crystal  system  theory  remark  −E_form per atom of the adsorbed cluster, relative to isolated adatoms (positive = stable) [eV]  formation energy per metal atom (reference: bulk metal) [eV]  average energy per atom needed to remove all atoms of the cluster from the surface to vacuum as free atoms [eV]  energy to split into supported clusters of 2 and 2 atoms [eV]
a 4-atom Cu cluster on monolayer 1T-PtSe2  lowest form found, unreacted with the surface  DFT-PBEsol  the same calculation in r2SCAN+rVV10 missed its lab check  0.41  1.51  2.57  1.08